Q: What does DD-r2SCAN give for a bismuth substitutional on aluminum in corundum (aluminum(III) oxide) (total magnetic moment 1 μB for q = -1 and 0 μB for q = -2)?
A: The ΔQ (-1/-2) is 2.83 amu^½ Å and the largest atomic displacement between the -1 and -2 charge states is 0.27 angstrom.

Q: What does a collision-limit estimate on ωB97M-V//PBE0-D3(BJ) give for the gas-phase reaction WCl2(OiPr)4 → WCl2(OiPr)3 + OiPr (remark: not checked against measurements)?
A: The upper limit of log10 k∞ (k∞ in s⁻¹) at 400 °C is -2.9.

Q: What does HSE06 on r2SCAN geometries give for a Ga atom (bonded to 4 O; 2.84 Å from the defect) at interstitial H (charge +1; as a hydroxyl; nearest metals Ga at 2.3 Å, Ga at 2.4 Å, Ga at 2.7 Å, Ga at 2.8 Å and In at 2.9 Å) in amorphous In-Ga oxide (In:Ga = 1:1) (remark: such values missed their lab check; a learned potential made the glass)?
A: The nuclear quadrupole coupling constant C_Q of ⁷¹Ga is 22.1 MHz.

Task: estimate the HSE06 ΔSCF on r2SCAN geometries result for an oxygen substitutional on nitrogen adjacent to a beryllium substitutional on aluminum in 2H-aluminium nitride (charge 0, atom: Be with 3 N at 1.72 Å, part of the defect) (remark: such values missed their lab check, which had only other elements).
Answer: Be 1s BE shift referenced to the beryllium-on-aluminum defect with charge -1 0.91 eV

Q: What does DFT-HSE06 give for the sodium interstitial in ordered Mg0.25Zn0.75Se (P-43m) (alloy with ordered site occupancies) (remark: a lower state may be missing; this method missed its lab check)?
A: The most positive stable charge is 1 e and the lower limit of the stable charge states is 0.00 e.

Task: estimate the HSE06 ΔSCF on r2SCAN geometries result for the beryllium interstitial adjacent to a cadmium substitutional on gallium in α-gallium mononitride (charge +1, atom: N with 1 Be at 1.60 Å, 3 Ga at 1.98 Å and 1 Cd at 2.30 Å, 1.6 Å from the defect) (remark: such values missed their lab check).
Answer: change in nitrogen 1s binding energy from its perfect-crystal value 0.64 eV

Q: What does DFT-r2SCAN give for a Zn atom (bonded to 4 O; 1.92 Å from the defect) at an O vacancy (charge +2; the missing O was bonded to 4 Zn; nearest metals Zn at 1.9 Å, Zn at 2.2 Å, Zn at 2.5 Å, Zn at 2.5 Å and Zn at 3.3 Å) in amorphous In-Zn-O with In:Zn = 1:5 (remark: not checked against measurements; a learned potential made the glass; without the cell's charged background, about 0.2 eV higher per unit of positive charge; with the core hole its sign may differ)?
A: The initial-state Zn 1s binding energy relative to the average for zinc in the defect-free film is 0.72 eV and the defect-induced initial-state shift in the Zn 1s binding energy of the same atom is 0.58 eV.

Task: estimate the PBEsol ΔSCF on r2SCAN+rVV10 geometries result for a surface Mo atom (bonded to 10 Mo, and to O of the adsorbate; 0.1 Å above the adsorbate-free surface's top heavy atom) beside intact adsorbed COS on bare Mo(110) slab (0.89 nm⁻² coverage) (remark: its lab check passed, but had no case like this; partly dissociated, with a bond stretched by over 18%; at best metastable, as a reacted form is lower).
Answer: binding energy of the Mo 3d5/2 photoemission line (zero at the Fermi level, calibrated using one measured line) 227.86 eV and ΔBE(Mo 3d5/2) vs. the substrate peak -0.04 eV

Task: estimate the DFT-r2SCAN result for Sb diffusion along the coincidence interface of Rh(111) with Ti-terminated TiN(111) (matched at 16:13 surface cells, rotated by 13.9°, TiN strained by -0.4% and -0.4%) (remark: this method missed its lab check; an idealized interface).
Answer: energy change on segregation from the lowest-energy site in bulk Rh (negative if energetically favourable) -0.22 eV

Q: What does HSE06 on r2SCAN geometries give for a Zn atom (bonded to 4 O at 1.90 to 2.07 Å) in amorphous In-Ga-Zn-O (In:Ga:Zn = 1:1:2) (non-defective cell, melt-quench realization 8) (remark: such values missed their lab check; a learned potential made the glass)?
A: The ⁶⁷Zn quadrupolar coupling constant C_Q is 23.8 MHz.

Task: estimate the ωB97X-V result for the transition state of the gas-phase protolysis WCl6 + CH3CH2OH → W(CH3CH2O)Cl5 + HCl (singlet path).
Answer: modulus of the imaginary frequency ω‡ 751 cm⁻¹ and sum of Hirshfeld charges on the atoms of the first reactant -0.11 e

Q: What does transition-state theory on r2SCAN+rVV10 give for the reaction Si-H + NH3 → Si-NH2 + H2 of one molecule with one Si-H bond in a-Si:H with C_H = 10 at.% (simulation cell: H12Si108) (at a 1.5 Å bond chosen as representative, where the Si under attack has one H neighbor at 1.50 Å and three Si at 2.35, 2.36 and 2.36 Å, and the leaving H is bound to 1 Si) (remark: not checked against measurements; a learned potential made the glass; may be several orders of magnitude too high; the highest of 2 saddles; no tunnelling or back reaction)?
A: The decadic logarithm of the rate coefficient in s⁻¹ for a molecule in the site neighbouring the bond at 25 °C is 9.2.

Q: What does DFT-r2SCAN give for an O atom (bonded to 1 In and 2 Ga; 3.14 Å from the defect) at an O vacancy holding one H (charge -1; as H on metal; the missing O was bonded to 2 Ga and 1 Zn; nearest metals Ga at 1.5 Å, Ga at 1.5 Å, Zn at 2.0 Å, Zn at 3.8 Å and In at 3.8 Å) in InGaZnO4 with an amorphous structure (remark: such values missed their lab check; a learned potential made the glass; metals trap two of the electrons, and in HSE06 such forms are almost never as stable as charge +1)?
A: The NQCC C_Q for ¹⁷O is 5.77 MHz and the asymmetry parameter η of the electric field gradient tensor is 0.50.

Task: estimate the RPBE//rev-vdW-DF2 result for the reaction Ni(tmeda)* → Ni(CH3N(CH2)CH2CH2N(CH3)CH3)* + H* on Al-terminated Ni2Al3(10-11) (tmeda: tetramethylethylenediamine) (remark: this method puts whole depositions too far uphill).
Answer: reaction energy for separately adsorbed reactants and products -0.22 eV

Q: What does r2SCAN+rVV10 give for the reaction In* + 3 F* + NH3(g) → In vacancy + InF2(NH2)(g) + HF(g) at a top In atom (originally bonded to 3 O and 3 F) on F-terminated bixbyite In2O3(111) (3.4 F nm⁻²) (surface unit cell of 1.78 nm²) (remark: this method missed its lab check on which materials etch)?
A: The overall reaction energy per atom removed is 6.99 eV.

Q: What does r2SCAN+rVV10 give for a polar Pca2_1 Hf0.5Zr0.5O2(001) slab between the N faces of two NbN(111) electrodes shorted together (abrupt monodomain MFM stack, ordered alloy of 8 cation layers, rs-NbN strained to the ferroelectric's lattice, P with respect to cubic fluorite) (remark: the same calculation in HSE06 missed its lab check; an electrode reconstructed)?
A: The hole injection barrier at the electrode to which the polarization points is 0.94 eV.